First-principles data

crystal  space group  method  average volume per atom [Å³ per atom]
TaCoCu₂  Pmmn, no. 59  DFT-r2SCAN  12.6